Calculated properties

r²SCAN gives Br2 Ca2 Hg1 O2 (space group C2/m) an electron mass (at 10° from a) of 0.45 m_e, an electron mass (at 10° from the normal to the ab plane) of 0.57 m_e and an electron mass (along b) of 0.71 m_e. r²SCAN predicts that Hf3Pd12Ga (space group P4/mmm) has a states at the Fermi level per eV per atom of its element (Hf 5d) of 0.18, a states at the Fermi level per eV per atom of its element (Pd 4d) of 0.043, a states at the Fermi level per eV per atom of its element (Ga 4s) of 0.031 and a states at the Fermi level per eV per atom of its element (Ga 4p) of 0.17. r²SCAN gives Pd2Pt6Ga (space group P42/mnm) an interband ε2 (3 eV) of 11 and an interband ε2 (5 eV) of 5.4. r²SCAN gives Cr1 Ir5 (space group Cmmm) a states at Fermi level with spin-orbit coupling of 0.74 per eV per atom and a cohesive energy with spin-orbit coupling of 6.07 eV/atom. r²SCAN predicts that Li3Mg2NpS6 (space group C2/m) has an electron effective mass of 6.50 m_e. r²SCAN predicts that Co5 P3 Sc1 (space group Pnma) (remark: metallic, and in good metals electrons carry most of the heat) has a bulk over shear modulus of 1.78, a longitudinal sound speed of 7.35 km/s, a transverse sound speed of 4.16 km/s, a mean sound speed of 4.63 km/s, a Debye temperature of 611 K and a minimum lattice thermal conductivity of 1.7 W/(m K). r²SCAN predicts that Al1 Ir1 O4 (space group Cmmm) has a wavelength (dip in reflectance) of 700 nm and a reflectance (dip in reflectance) of 17 %. r²SCAN gives Ag2 In2 Mg1 Sr1 (space group P-3m1) an elastic constant (C11) of 103 GPa, an elastic constant (C12) of 48.4 GPa, an elastic constant (C13) of 23.2 GPa, an elastic constant (C33) of 66.8 GPa, an elastic constant (C44) of 18.3 GPa and an elastic constant (C14) of 5.4 GPa.